r2SCAN meta-GGA run on Na2SrNpF8 (I-4m2, tetragonal), 237Np Mössbauer spectrum finished: Np Mössbauer isomer shift with respect to NpAl2 = -5 mm/s
r2SCAN meta-GGA run on Li2AuNpO6 (C2/m, monoclinic), 237Np Mössbauer spectrum finished: Np Mössbauer isomer shift with respect to NpAl2 = -79 mm/s
r2SCAN meta-GGA run on Na2PbNpBr8 (P2/m, monoclinic), 237Np Mössbauer spectrum finished: Np Mössbauer isomer shift with respect to NpAl2 = -1 mm/s
r2SCAN meta-GGA run on BaNpO2(PO4)·H2O (P21/c, monoclinic), 237Np Mössbauer spectrum finished: Np Mössbauer isomer shift with respect to NpAl2 = -24 mm/s